Computed values

DFT (r2SCAN) gives interstitial H near the interface of SiO2 on relaxed Si0.25Ge0.75(001) (1.5 Å into the amorphous SiO2 from interface 2, bonded to 1 O at charge +1, bonded to 1 Si at charge -1, Fermi level at the VBM of Si0.25Ge0.75, against H2 molecules) (remark: one site in one model; the H stays a proton, with its electrons on the stack's own atoms; not checked against measurements) an E_f (q = 0) of 1.33 eV. RPBE//r²SCAN+rVV10 predicts that the reaction AlCH3(g) + H* → AlH(CH3)* (insertion in a surface bond) at a surface N atom on AlN (000-1) surface, H-covered (top layer 75% H-covered, surface cell of 1.00 nm²) (remark: not checked against measurements) has an activation energy from the adsorbed state of 0.75 eV, a relative energy of the TS (separated reactants = 0) of -0.09 eV and a reverse barrier height of 2.02 eV. r²SCAN molecular dynamics predicts that one impact of a neutral 50 eV Ar atom on Si(100)-(2×1), with one H on each dimer atom (incident at 75° from the normal, on a line that passes 1.98 Å from H 1.4 Å above the top and 1.01 Å from H 1.4 Å above the top, slab at 0 K, depths below the host's highest atom, negative above it) (remark: one trajectory, not a mean) has an instantaneous slab kinetic energy (t = 234 fs) of 6.53 eV and an instantaneous slab kinetic energy (t = 274.1 fs) of 6.24 eV. ωB97M-V/C-PCM//B3LYP-D4 gives the aqueous cleavage of the Si-Si bond of Si(OH)3-SiH2PH2 (a cluster model of phosphorus-doped silicon) by HF (3 additional explicit H₂O, etchant at 1 mol L⁻¹, associative reaction path) (remark: this method missed its lab check; the change with temperature is unreliable) a log10(k_Eyring/s⁻¹) per bond at 80 °C with 1 mol/L etchant of -0.6. LC-ωPBE-D3(BJ)/SMD//B3LYP-D4 gives the aqueous-phase oxidation of Zn(OH)(H2O)2-SeH (a model cluster for ZnSe) with Br2 at the Zn-Se bond (multistep oxidation in 1 M etchant with 3 extra explicit solvent waters) (remark: this method missed its lab check; includes the metal's uptake of water; the metal may hold too few waters) a relative Gibbs energy of the pre-reactive complex (25 °C, separated reactants as zero) of 4.6 kJ mol⁻¹, a Gibbs free energy change at 25 °C from the separated reactants to transition state 1 (Se-Br bond-forming step) of 8.4 kJ mol⁻¹, a relative Gibbs free energy of the intermediate at 25 °C (bond not yet cleaved, nothing new on the metal centre apart from water, separated reactants = 0) of -44.5 kJ mol⁻¹ and a ΔGPC relative to isolated reactants (T = 25 °C) of -122.5 kJ mol⁻¹. rev-vdW-DF2 gives Al(CH3)3 adsorbed on Mo(110) precovered with 4.5 N(CH3)2 per nm² (1.12 nm² cell) (remark: this method missed its lab check on clean surfaces; an adsorbed state may be short-lived; it binds differently on the clean surface) a change in adsorbate binding energy from the clean surface (positive = weakened, negative = strengthened) of 1.41 eV. rev-vdW-DF2 predicts that the surface step AlH(CH3)2* + RuF5* → AlH(CH3)2F* + RuF4* on the Al/Ru-terminated (110) face of RuAl (remark: this method missed its lab check; close to its periodic image, so may depend on the cell's size; only an estimate, as no saddle converged) has an activation barrier with respect to the separately adsorbed reactants of 0.97 eV. DFT (r2SCAN) gives near-interface Ga_Si in an a-SiO2/a-InGaZnO4 stack (5.7 Å from interface 2 in a-SiO2, coordinated by 4 O) (remark: one site in one model; involves a charge at which the stack's own anions bond to each other; the same calculation in HSE06 missed its lab check) a disproportionation energy U_eff for 2 D^q → D^(q+1) + D^(q−1), q = 0 of -0.10 eV. ωB97M-V/SMD//B3LYP-D4 predicts that the second intermediate in the aqueous oxidation of the Ge-Si bond of Ge(SiH3)2(OH)-SiH3 (a cluster model of SiGe) by H2O2 with HCl (3 further explicit waters, etchant at 1 mol/L, its parts already together, multistep oxidation; at this point: with the bond broken and nothing in its place) has a net atomic charge of the germanium centre from intrinsic atomic orbitals of -0.08 e and a charge of the departing Si atom in the intrinsic atomic orbital basis of 1.01 e. DFT (r2SCAN) predicts that Mg(Ga)–Fe(Ga) in alpha-gallium(III) nitride (charge-state-specific ground-state geometry) (remark: not checked against measurements) has an Ω_rel for q = -1 with EF at the valence-band maximum of 3.7 Å3, a relaxation volume in charge state -1 with the Fermi level at the conduction band minimum of -2.0 Å3, a strain derivative of the defect formation energy, dE_f/dε, for biaxial tension in the (001) plane, q = -1, EF at the VBM of -61 meV/% and a dE_f/dε (uniaxial stress ∥ [100], tensile ε > 0, q = -1, EF = E_VBM) of -20 meV/%. B3LYP-D4/C-PCM with no outer waters predicts that aqueous [Ge(C2H5NO2)(OH)(H2O)]⁺ (trigonal pyramidal, singlet, ligand bound by 1 carboxyl O, protonated at amine N; ligand, in any protonation state: glycinate) has a highest ν_harm of 3774 1/cm. hybrid DFT (HSE06) predicts that O vacancy with added S near the amorphous HfO2/amorphous InGaZnO4 interface (at a depth of 0.0 Å in amorphous HfO2 from interface 1) (remark: one site in one model; includes a wider rearrangement of the stack; a lower structure may be missing; not checked against measurements) has a binding energy with respect to atomic S (positive = exothermic binding), q = +2 → +2 of 2.32 eV and an Eb(S) at EF = EC of a-InGaZnO4 (vs. free S atom, Eb > 0 means bound) of 3.21 eV. LAK on r²SCAN geometries gives an O atom (bonded to 1 In and 2 Ga; 3.39 Å from the defect) (the lower in coupling of 2 such) at interstitial H (charge -1; as a hydroxyl; nearest metals Ga at 2.6 Å, Ga at 2.6 Å, Ga at 2.7 Å, Ga at 2.8 Å and Ga at 3.0 Å) in amorphous In-Ga mixed oxide with a molar In-to-Ga ratio of 1:5 (remark: such values missed their lab check; a learned potential made the glass; metals trap two of the electrons, and in HSE06 such forms are almost never as stable as charge +1; includes a lasting rearrangement of the glass) a C_Q (e²qQ/h) of ¹⁷O of 4.05 MHz. DFT-PBEsol gives aluminum and hydrogen co-doped monoclinic Hf0.5Zr0.5O2 (P21/c) with cation-site and anion-site dopant fractions of 6.25% and 3.12% respectively (zero external stress, random alloy modelled by one Hf15Zr15Al2O62H2 SQS) (remark: not checked against measurements) a pseudocubic lattice parameter, shortest axis of 5.114 Å, a bpc (apc ≤ bpc ≤ cpc) of 5.156 Å and a pseudocubic long-axis length of 5.268 Å. HSE06 on r²SCAN+rVV10 geometries predicts that polar o-HfO2 co-doped on the cation sublattice with Al (6.25%) and Ta (6.25%) (biaxially strained (0%) (001) film, single Hf28Al2Ta2O64 SQS, coherent polarization reversal through the tetragonal structure) (remark: not checked against measurements; the tetragonal structure is distorted) has a ferroelectric switching barrier of 48.9 meV per formula unit. rev-vdW-DF2 gives an ordered monolayer of the phosphonic acid C6H2F5O3P (R-PO(OH)2 → RPO3H* + H*, R = pentafluorophenyl, H* on a surface anion) on clean monoclinic ZrO2(-111) (surface density 2.25 molecules per nm², 1 in each cell) (remark: not checked against measurements; protons moved, so the layer isn't quite the equation's product) a ΔE_rxn per molecule (vs uncoated surface + gas, negative if favourable) of -3.70 eV and a SAM formation energy per area vs the unfunctionalized surface and gas-phase precursor (favorable when negative) of -8.3 eV/nm². PBEsol on HSE06 geometries predicts that Nb on Hf's site next to Y on Hf's site in monoclinic HfO2 (P21/c) (charge +1, spin 1/2, about C1 symmetry, nucleus: Y with 7 O at 2.16 to 2.37 Å, part of the defect, 2.37 Å from the atom with the most spin) (remark: the isotropic part lacks core polarization) has an isotropic part of the ⁸⁹Y hyperfine tensor of 2.13 MHz and an A_dip(⁸⁹Y) (A∥ = A_iso + 2A_dip) of -0.04 MHz. LAK on r²SCAN geometries gives a Zn atom (bonded to 4 O; 2.37 Å from the defect) at interstitial H (charge -1; as a hydroxyl; nearest metals Zn at 2.4 Å, Zn at 2.4 Å, Zn at 2.7 Å, Zn at 2.7 Å and Zn at 3.0 Å) in amorphous In-Zn mixed oxide with a molar In-to-Zn ratio of 1:5 (remark: such values missed their lab check; a learned potential made the glass; it may ionize in a larger cell; metals trap two of the electrons, and in HSE06 such forms are almost never as stable as charge +1; includes a lasting rearrangement of the glass) a ⁶⁷Zn C_Q of -12.2 MHz. rev-vdW-DF2 gives WOF4 adsorbed on Si-terminated tetragonal WSi2(112) precovered with 4.8 CH3 per nm² (1.24 nm² cell) (remark: this method missed its lab check on clean surfaces) an adsorption energy (negative values indicate binding) of -0.36 eV. HSE06 + one-dimensional multiphonon theory predicts that a Mn(Ge) center in rutile germania (spin magnetic moments of 3 and 4 μB in charge states 0 and -1, respectively) (remark: a lower electronic state was found; other routes probably dominate; such values missed their lab check badly, and real capture can be far faster) has a direct non-radiative multiphonon capture cross-section for holes at 300 K, defect initially in charge state -1 of 1e-23 cm², a direct non-radiative multiphonon capture cross-section for holes at 150 K, defect initially in charge state -1 of 1.2e-23 cm², a direct non-radiative multiphonon capture cross-section for holes at 450 K, defect initially in charge state -1 of 1.7e-23 cm², a direct multiphonon hole capture coefficient at 300 K for the defect in charge state -1 of 1.1e-16 cm³/s and a thermal activation energy of σp near 300 K, hole capture by the defect in charge state -1 of 0.02 eV. PW6B95-D3(BJ)//ωB97X-D3(BJ) predicts that the gas-phase protolysis Ir(acac)(CO)2 + CH3CH(CH3)OH → Ir(CH3CH(CH3)O)(CO)2 + Hacac (Hacac: acetylacetone (enol), acac: acetylacetonate) (remark: the same calculation in ωB97M-V missed its lab check on transition metals' reaction enthalpies) has an enthalpy of reaction at 298 K of 135.8 kJ mol⁻¹. DFT (r2SCAN) gives Ge-doped BP (F-43m, 6.25% of P sites substituted, 2.7×10²¹ cm⁻³) (periodic neutral impurities, r2SCAN lattice of the undoped host, spin-orbit coupling neglected) (remark: not checked against measurements; the Fermi level is uncertain) an EV − EF of 0.487 eV and a height of the conduction-band minimum (CBM) above the Fermi energy of 1.739 eV. r²SCAN-D4/SMD//B3LYP-D4 predicts that the aqueous oxidation of the Si-Si bond of SiH(NH2)2-SiH3 (a cluster model of silicon-rich nitride) by H2O2 (multistep oxidation in 1 M etchant with 3 extra explicit solvent waters) (remark: this method missed its lab check) has a relative Gibbs energy of the pre-reactive complex (25 °C, separated reactants as zero) of 10.5 kJ mol⁻¹, a ΔG(separated reactants → intermediate adduct) at 25 °C of -22.4 kJ mol⁻¹, a relative Gibbs energy of TS2 at 25 °C (forming Si-O, breaking Si-Si and O-O, transferring H, separated reactants = 0) of -18.6 kJ mol⁻¹ and a ΔGPC relative to isolated reactants (T = 25 °C) of -567.7 kJ mol⁻¹. harmonic transition-state theory on optB88-vdW//rev-vdW-DF2 gives the reaction Ru(CH2CHCH2)2(cod)* → Ru(CH2CHCH2)(CH2CCH2)(cod)* + H* on Ru(0001) precovered with 7.5 NH per nm² (1.59 nm² cell, cod: 1,5-cyclooctadiene) (remark: the same calculation in rev-vdW-DF2 missed its lab check on clean surfaces' barriers; the layer has a lower arrangement that the search missed; any barrier to entering the layer is left out; may be too fast, as any rise to the separated fragments isn't counted) a log10(sr) at 300 °C, with sr the reactive sticking coefficient without blocking by the layer of -2.0. ωB97M-V/SMD//B3LYP-D4 with 12 explicit outer waters plus a DLPNO-CCSD(T) correction found without them gives the acid dissociation [Au(C3H3O4)(OH)(H2O)2]⁺(aq) ⇌ [Au(C3H2O4)(OH)(H2O)](aq) + H2O + H⁺(aq) (ligand, in any protonation state: malonate) (remark: the same calculation in ωB97M-V/SMD missed its lab check; the method's mean absolute error on like measurements is 1.9 log units) an ionisation constant pKa at 25 °C of 0.2. DFT (r2SCAN) gives InGaZnO4 (R3m) with Ge on 4% of the Zn sites (4.9×10²⁰ cm⁻³) (crystal with Ga and Zn in separate layers, periodic array of neutral dopants, at the undoped r2SCAN lattice, no spin-orbit coupling) (remark: the same calculation in HSE06 missed its lab check) an EF − EV of 2.833 eV, a blue shift of the absorption edge of 1.090 eV, a m*e,opt of 0.397 mₑ and a Drude plasma frequency of 1.85 eV. HSE06 on r²SCAN+rVV10 geometries gives a (111) BaTiO3/BaSnO3 perovskite SL (period of 1 + 1 cation planes, relaxed to zero stress) (remark: not checked against measurements) a total energy relative to the perovskite end members (0.5 BaTiO3 + 0.5 BaSnO3) of -7.3 meV per formula unit. ωB97X-D3(BJ) gives the transition state of the gas-phase protolysis TiBr2Cl2 + HCl → TiBrCl3 + HBr (singlet path) a length of the breaking Ti–Br bond of 2.64 Å, a Ti-Br Mayer bond order (breaking bond) of 0.65, a length of the breaking H–Cl bond of 1.54 Å, a H-Cl Mayer bond order (breaking bond) of 0.46, a Ti-Cl distance (forming bond) of 2.43 Å and a Mayer bond order of the developing titanium–chlorine bond of 0.68. r²SCAN-D4/SMD//B3LYP-D4 with 12 explicit outer waters gives [Y(C2H7O7P2)(H2O)6]²⁺(aq) ⇌ [Y(C2H6O7P2)(H2O)6]⁺(aq) + H⁺(aq) (ligand, in any protonation state: 1-hydroxyethane-1,1-diphosphonate) (remark: the same calculation in ωB97M-V/SMD missed its lab check; the method's mean absolute error on like measurements is 2.6 log units) an ionisation constant pKa at 25 °C of -3.4. PW6B95-D3(BJ)//ωB97X-D3(BJ) predicts that the pre-reaction complex of the gas-phase protolysis Al(CH3)2Cl + CH3CH2OH → Al(CH3CH2O)(CH3)Cl + CH4 (2S+1 = 1) (remark: not checked against measurements) has an enthalpy change from the free reactants at 298 K of -97.1 kJ mol⁻¹. DFT-PBEsol gives migration of the nitrogen interstitial in zinc-blende ZnS (F-43m, #216) (path: the lowest for long-range travel, charge -1) (remark: not checked against measurements) a migration barrier Em of 1.42 eV. LAK on r²SCAN geometries predicts that an O atom (bonded to 3 Ga; 2.47 Å from the defect) at interstitial H (charge -1; as a hydroxyl; nearest metals Ga at 2.4 Å, Zn at 2.5 Å, Zn at 3.1 Å, Ga at 3.1 Å and Zn at 3.2 Å) in amorphous Ga-Zn mixed oxide with a molar Ga-to-Zn ratio of 2:1 (remark: such values missed their lab check; a learned potential made the glass; it may ionize in a larger cell; metals trap two of the electrons) has a C_Q (e²qQ/h) of ¹⁷O of 5.46 MHz.